Computed values

Formula & Case & Theory & Remark & Result \\
\hline
bare Ta(110) & ordered monolayer of the alcohol C10H5F17O (R-OH → RO* + ½ H2, R = 1H,1H,2H,2H-perfluorodecyl) & BEEF-vdW on rev-vdW-DF2 geometries & not checked against measurements; a small difference, which magnifies errors & differential reaction energy per molecule from 2.61 to 3.26 molecules/nm² (negative = favorable) -3.3 eV; differential reaction energy per molecule from 3.26 to 3.72 molecules/nm² (negative = favorable) -1.4 eV \\
pristine α-Al$_2$O$_3$(1-102) & ordered monolayer of the sulfonic acid C12H26O3S (R-SO3H → RSO3* + H*, R = dodecyl, H* on a surface anion) & r2SCAN+rVV10 on rev-vdW-DF2 geometries & not checked against measurements; a small difference, which magnifies errors & differential reaction energy per molecule from 2.74 to 4.11 molecules/nm² (negative = favorable) -4.8 eV \\
bare anatase TiO2(101) & ordered monolayer of the carboxylic acid C12H25NO2 (R-COOH → RCOO* + H*, R = 11-aminoundecyl, H* on a surface anion) & rev-vdW-DF2 & not checked against measurements; a small difference, which magnifies errors & differential reaction energy per molecule from 2.58 to 3.45 molecules/nm² (negative = favorable) -2.3 eV; differential reaction energy per molecule from 3.45 to 5.17 molecules/nm² (negative = favorable) -2.1 eV \\
clean Ag(111) & ordered monolayer of the amine C8H19N (R-NH2 → RNH2*, R = octyl) & r2SCAN+rVV10 on rev-vdW-DF2 geometries & not checked against measurements; a small difference, which magnifies errors; at one density or more, not every molecule is bonded to the surface & differential reaction energy per molecule from 3.97 to 4.63 molecules/nm² (negative = favorable) -1.0 eV; differential reaction energy per molecule from 4.63 to 5.56 molecules/nm² (negative = favorable) -1.7 eV \\
bare Nb(110) & ordered monolayer of the phosphonic acid C12H27O3P (R-PO(OH)2 → RPO3H* + ½ H2, R = dodecyl) & rev-vdW-DF2 & not checked against measurements; a small difference, which magnifies errors & differential reaction energy per molecule from 3.72 to 4.34 molecules/nm² (negative = favorable) -3.7 eV; differential reaction energy per molecule from 4.34 to 5.21 molecules/nm² (negative = favorable) -3.6 eV \\
bare WC(0001), ending in W & ordered monolayer of the phosphonic acid C4H11O3P (R-PO(OH)2 → RPO3H* + ½ H2, R = butyl) & r2SCAN+rVV10 on rev-vdW-DF2 geometries & not checked against measurements; a small difference, which magnifies errors & differential reaction energy per molecule from 3.42 to 3.90 molecules/nm² (negative = favorable) -4.2 eV; differential reaction energy per molecule from 3.90 to 4.55 molecules/nm² (negative = favorable) -4.4 eV \\
clean Ni(111) & ordered monolayer of the phosphonic acid C6H7O3P (R-PO(OH)2 → RPO3H* + ½ H2, R = phenyl) & rev-vdW-DF2 & not checked against measurements; a small difference, which magnifies errors & differential reaction energy per molecule from 3.21 to 3.85 molecules/nm² (negative = favorable) -2.5 eV; differential reaction energy per molecule from 3.85 to 4.81 molecules/nm² (negative = favorable) -1.0 eV \\
bare rutile SnO2(110) & ordered monolayer of the carboxylic acid C9H18O2 (R-COOH → RCOO* + H*, R = octyl, H* on a surface anion) & optB88-vdW on rev-vdW-DF2 geometries & not checked against measurements; sensitive to the slab's thickness; a small difference, which magnifies errors & differential reaction energy per molecule from 2.33 to 3.11 molecules/nm² (negative = favorable) -2.9 eV \\
clean Pt(111) & ordered monolayer of the phosphonic acid C8H19O3P (R-PO(OH)2 → RPO3* + H2, R = octyl) & rev-vdW-DF2 & not checked against measurements; a small difference, which magnifies errors & differential reaction energy per molecule from 3.75 to 4.28 molecules/nm² (negative = favorable) -0.8 eV; differential reaction energy per molecule from 4.28 to 5.00 molecules/nm² (negative = favorable) 0.0 eV \\
bare monoclinic ZrO$_2$(-111) substrate & ordered monolayer of the phosphonic acid C6H6F9O3P (R-PO(OH)2 → RPO3H* + H*, R = 1H,1H,2H,2H-perfluorohexyl, H* on a surface anion) & BEEF-vdW on rev-vdW-DF2 geometries & not checked against measurements; a small difference, which magnifies errors; at one density or more, protons moved, so the layer isn't quite the equation's product & differential reaction energy per molecule from 2.25 to 3.38 molecules/nm² (negative = favorable) -2.3 eV \\
clean Au(111) & ordered monolayer of the alcohol C18H38O (R-OH → RO* + ½ H2, R = octadecyl) & BEEF-vdW on rev-vdW-DF2 geometries & not checked against measurements; without the herringbone reconstruction; a small difference, which magnifies errors & differential reaction energy per molecule from 3.92 to 4.58 molecules/nm² (negative = favorable) -0.2 eV; differential reaction energy per molecule from 4.58 to 5.49 molecules/nm² (negative = favorable) 0.7 eV \\
unfunctionalized AlN(10-10) & ordered monolayer of the phosphonic acid C11H25O3P (R-PO(OH)2 → RPO3H* + H*, R = undecyl, H* on a surface anion) & r2SCAN+rVV10 on rev-vdW-DF2 geometries & not checked against measurements; a small difference, which magnifies errors; at one density or more, protons moved, so the layer isn't quite the equation's product; at one density or more, the molecules pull a cation off the surface, and may etch it & differential reaction energy per molecule from 3.24 to 4.32 molecules/nm² (negative = favorable) -4.2 eV \\
bare Cu(100) & ordered monolayer of the thiol C6H5F9S (R-SH → RS* + ½ H2, R = 1H,1H,2H,2H-perfluorohexyl) & rev-vdW-DF2 & not checked against measurements; without the metal adatoms that real thiolates bind; a small difference, which magnifies errors & differential reaction energy per molecule from 2.25 to 2.63 molecules/nm² (negative = favorable) -1.8 eV; differential reaction energy per molecule from 2.63 to 3.16 molecules/nm² (negative = favorable) -1.6 eV \\
clean Rh(111) & ordered monolayer of the sulfonic acid C18H38O3S (R-SO3H → RSO3* + ½ H2, R = octadecyl) & rev-vdW-DF2 & not checked against measurements; a small difference, which magnifies errors & differential reaction energy per molecule from 3.22 to 4.02 molecules/nm² (negative = favorable) -3.0 eV; differential reaction energy per molecule from 4.02 to 4.60 molecules/nm² (negative = favorable) -2.6 eV \\
clean rutile GeO$_2$(110) & ordered monolayer of the carboxylic acid C19H38O2 (R-COOH → RCOO* + H*, R = octadecyl, H* on a surface anion) & BEEF-vdW on rev-vdW-DF2 geometries & not checked against measurements; sensitive to the slab's thickness; a small difference, which magnifies errors & differential reaction energy per molecule from 2.80 to 3.74 molecules/nm² (negative = favorable) -3.1 eV; differential reaction energy per molecule from 3.74 to 4.20 molecules/nm² (negative = favorable) 1.1 eV \\
unfunctionalized RuAl(110) & ordered monolayer of the amine C18H39N (R-NH2 → RNH2*, R = octadecyl) & r2SCAN+rVV10 on rev-vdW-DF2 geometries & not checked against measurements; r2SCAN+rVV10's magnetism here may be an artefact; a small difference, which magnifies errors & differential reaction energy per molecule from 3.19 to 3.99 molecules/nm² (negative = favorable) -2.1 eV; differential reaction energy per molecule from 3.99 to 5.32 molecules/nm² (negative = favorable) -2.1 eV \\
bare RuO2(110) & ordered monolayer of the thiol C8H18S (R-SH → RS* + H*, R = octyl, H* on a surface anion) & optB88-vdW on rev-vdW-DF2 geometries & not checked against measurements; r2SCAN+rVV10's magnetism here may be an artefact; a small difference, which magnifies errors; at one density or more, a packing that reacted further is lower, so the layer may not last; at one density or more, without spin, though the layer may be magnetic & differential reaction energy per molecule from 3.40 to 5.10 molecules/nm² (negative = favorable) -2.1 eV \\
bare tetragonal SrTiO3(001), SrO-ended & ordered monolayer of the amine C12H27N (R-NH2 → RNH2*, R = dodecyl) & optB88-vdW on rev-vdW-DF2 geometries & not checked against measurements; a small difference, which magnifies errors & differential reaction energy per molecule from 3.30 to 4.95 molecules/nm² (negative = favorable) -2.2 eV \\
unfunctionalized TiN(100) & ordered monolayer of the carboxylic acid C7HF5O2 (R-COOH → RCOO* + ½ H2, R = pentafluorophenyl) & rev-vdW-DF2 & not checked against measurements; a small difference, which magnifies errors & differential reaction energy per molecule from 2.80 to 3.20 molecules/nm² (negative = favorable) -3.0 eV; differential reaction energy per molecule from 3.20 to 3.74 molecules/nm² (negative = favorable) -3.3 eV \\
clean Pd(111) & ordered monolayer of the thiol C8H18S (R-SH → RS* + ½ H2, R = octyl) & r2SCAN+rVV10 on rev-vdW-DF2 geometries & not checked against measurements; r2SCAN+rVV10's magnetism here may be an artefact; a small difference, which magnifies errors & differential reaction energy per molecule from 3.81 to 4.36 molecules/nm² (negative = favorable) -1.4 eV; differential reaction energy per molecule from 4.36 to 5.09 molecules/nm² (negative = favorable) -1.2 eV \\
bare Al(111) & ordered monolayer of the sulfonic acid C8H18O3S (R-SO3H → RSO3* + ½ H2, R = octyl) & optB88-vdW on rev-vdW-DF2 geometries & not checked against measurements; a thicker slab binds a little more weakly; a small difference, which magnifies errors & differential reaction energy per molecule from 3.63 to 4.15 molecules/nm² (negative = favorable) -3.3 eV; differential reaction energy per molecule from 4.15 to 4.84 molecules/nm² (negative = favorable) -2.2 eV \\
clean h-La$_2$O$_3$(0001) surface & ordered monolayer of the sulfonic acid C10H5F17O3S (R-SO3H → RSO3* + H*, R = 1H,1H,2H,2H-perfluorodecyl, H* on a surface anion) & BEEF-vdW on rev-vdW-DF2 geometries & not checked against measurements; a small difference, which magnifies errors; at one density or more, includes a rearrangement of the surface & differential reaction energy per molecule from 2.49 to 2.99 molecules/nm² (negative = favorable) -2.8 eV; differential reaction energy per molecule from 2.99 to 3.74 molecules/nm² (negative = favorable) -3.2 eV \\
clean Co(0001) & ordered monolayer of the carboxylic acid C7HF5O2 (R-COOH → RCOO* + ½ H2, R = pentafluorophenyl) & rev-vdW-DF2 & not checked against measurements; a small difference, which magnifies errors & differential reaction energy per molecule from 2.72 to 3.17 molecules/nm² (negative = favorable) -2.4 eV; differential reaction energy per molecule from 3.17 to 3.81 molecules/nm² (negative = favorable) -1.9 eV \\
clean Mo(110) & ordered monolayer of the alcohol C10H5F17O (R-OH → RO* + ½ H2, R = 1H,1H,2H,2H-perfluorodecyl) & rev-vdW-DF2 & not checked against measurements; a small difference, which magnifies errors & differential reaction energy per molecule from 2.38 to 2.86 molecules/nm² (negative = favorable) -2.6 eV; differential reaction energy per molecule from 2.86 to 3.58 molecules/nm² (negative = favorable) -2.2 eV \\